| crystal | symmetry | functional | result |
|---|---|---|---|
| LaMgNiN3 | #129 | r2SCAN | ρ 5.45 g/cm3; decomposition energy (negative if stable) 271 meV atom⁻¹; E_coh 4.62 eV/atom; Fermi-level density of states 0.25 per eV per atom |
| Hf3CdB4 | #187 | r2SCAN | average volume per atom 12.8 Å³ per atom |